{"compound": "Ti impurity at the Sigma 11 (113) symmetric tilt boundary about [1-10] in fcc Al", "system": "solute on the Al site 2.5 Å away from the interface plane, boundary area of 0.93 nm² per solute atom", "method": "r²SCAN", "remark": "this method missed its lab check; may depend on the cell's size", "solute segregation energy, referenced to a substitutional site in bulk Al (negative values favour segregation) [eV]": -0.01}